Within r²SCAN, Zr3AsSe3 in Cm, monoclinic is found to have a total magnetic moment per atom of 0.0 μ_B/atom.

Li2CS3 in C2/c, monoclinic was studied in r²SCAN, where its total magnetic moment per atom equals 0.0 μ_B/atom.

RbKTe2 in P63/mmc, hexagonal was studied in r²SCAN+rVV10, where its total magnetic moment per atom equals 0.0 μ_B/atom.

Within r²SCAN+rVV10, LiTlS in P4/nmm, tetragonal is found to have a total magnetic moment per atom of 0.0 μ_B/atom.

AlSi3As in Cc, monoclinic was studied in GGA-PBE, where its total magnetic moment per atom equals 0.0 μ_B/atom.

ZrSeS in P3m1, trigonal was studied in r²SCAN, where its total magnetic moment per atom equals 0.0 μ_B/atom.

Li4Mg2GaAl in P-4m2, tetragonal was studied in GGA-PBE, where its total magnetic moment per atom equals 0.0 μ_B/atom.

Within r²SCAN, Rb3AsSe4 in R3c, rhombohedral is found to have a total magnetic moment per atom of 0.0 μ_B/atom.

Within r²SCAN+rVV10, InAlSiS4 in I222, orthorhombic is found to have a total magnetic moment per atom of 0.0 μ_B/atom.

KIrPbH6 in P4/nmm, tetragonal was studied in r²SCAN, where its total magnetic moment per atom equals 0.0 μ_B/atom.

Sr2MgP2 in Cmc21 was studied in r²SCAN+rVV10, where its total magnetic moment per atom equals 0.0 μ_B/atom.

Within GGA-PBE, LiBa2Bi3 in I4mm, tetragonal is found to have a total magnetic moment per atom of 0.0 μ_B/atom.

Within r²SCAN, WPd4Pt4 in I4/mmm, tetragonal is found to have a total magnetic moment per atom of 0.0 μ_B/atom.

Ra2BaI3F3 in Pmmn was studied in r²SCAN, where its total magnetic moment per atom equals 0.0 μ_B/atom.

cubic Ag3PO4 was studied in r²SCAN+rVV10, where its total magnetic moment per atom equals 0.0 μ_B/atom.

CaCuP in P63/mmc was studied in r²SCAN, where its total magnetic moment per atom equals 0.0 μ_B/atom.

Within r²SCAN+rVV10, LiScCl4 in P2/m, monoclinic is found to have a total magnetic moment per atom of 0.0 μ_B/atom.

K6PtTe2 in Fm-3m, cubic was studied in GGA-PBE, where its total magnetic moment per atom equals 0.0 μ_B/atom.

Within r²SCAN, Sc3TlB in Pm-3m is found to have a total magnetic moment per atom of 0.0 μ_B/atom.

Within r²SCAN+rVV10, Cs2Br3Cl3 in Pmc21, orthorhombic is found to have a total magnetic moment per atom of 0.0 μ_B/atom.

Within r²SCAN, LiRhH in P4/mmm is found to have a total magnetic moment per atom of 0.0 μ_B/atom.

Cd2SiO4 in Fddd was studied in HSE, where its total magnetic moment per atom equals 0.0 μ_B/atom.

Within r²SCAN, CsTc2As2 in I4/mmm, tetragonal (remark: the magnetic order is undecided) is found to have a total magnetic moment per atom of 0.2 μ_B/atom.

Within r²SCAN, Ba2PtSn in Amm2, orthorhombic is found to have a total magnetic moment per atom of 0.0 μ_B/atom.

Within r²SCAN+rVV10, Y4Nb3O12(AsO4) in P-4, tetragonal is found to have a total magnetic moment per atom of 0.0 μ_B/atom.

Within optB86b-vdW, K2P2S6 in Immm, orthorhombic is found to have a total magnetic moment per atom of 0.0 μ_B/atom.

Li6PCl3 in P-6m2, hexagonal was studied in r²SCAN, where its total magnetic moment per atom equals 0.0 μ_B/atom.

Li2Th(CN2)3 in P63/mcm, hexagonal was studied in r²SCAN, where its total magnetic moment per atom equals 0.0 μ_B/atom.

Within r²SCAN+rVV10, InPS4 in Pc, monoclinic is found to have a total magnetic moment per atom of 0.0 μ_B/atom.

SrCaZr2O6 in P21/m, monoclinic was studied in r²SCAN, where its total magnetic moment per atom equals 0.0 μ_B/atom.

Within vdW-DF-cx, Ag2BrCl in P4mm is found to have a total magnetic moment per atom of 0.0 μ_B/atom.

Within r²SCAN, Ba2Hg2As in R-3m is found to have a total magnetic moment per atom of 0.0 μ_B/atom.